(2×1) Si(001) with H termination everywhere else, band of the bend of H bonded to two Si (the lower in wavenumber of 2 such; one mode per cell) at the reacting site after the step Cl* + H* → HCl(g) (with both atoms from the first of two neighbouring top atoms that aren't dimerised (SiH-Cl and SiH-H); each site atom also has an outer H), 2.4 nm² cell / r²SCAN+rVV10 (remark: not checked against measurements; this method's intensities are noisy on Si and Ge, and weak ones by twofold or more; the product may have lower forms) / infrared band strength per cell for out-of-plane polarisation 0.1 km/mol
amorphous SiO2 with 4.1 OH per nm², band of the O-H stretch of hydrogen-bonded OH bonded to Si (the highest in wavenumber of 3 such; one mode per cell) at the reacting site after the step O-H* + SiMe2(NMe2)2 → O-SiMe(NMe2)2* + CH4, 1.5 nm² cell / rev-vdW-DF2 (remark: not checked against measurements; one small patch, and a learned potential made the glass; the product may have lower forms) / infrared band strength per cell for out-of-plane polarisation 15 km/mol